With PBEsol on r²SCAN geometries, we obtain for solute Al atoms in MoC (P-6m2) (element-rich limits at μ_i = μ_i(pure element) or where a vacancy formation energy reaches zero, other compounds neglected) (remark: the same calculation in r2SCAN missed its lab check) an equilibrium activation energy of diffusion by Mo vacancies, from its most stable site (Mo-rich) of 8.64 eV and an equilibrium activation energy of diffusion by Mo vacancies, from its most stable site (C-rich) of 8.19 eV.